Calculations on K4AgAuP2 (C2/m, No. 12) with r2SCAN meta-GGA (remark: doubtful: it includes the strain energy of another functional's geometry) yield an excess enthalpy over a mechanical mixture of Cmcm K2AuP and Cmcm K2AgP of -3.504 meV atom⁻¹.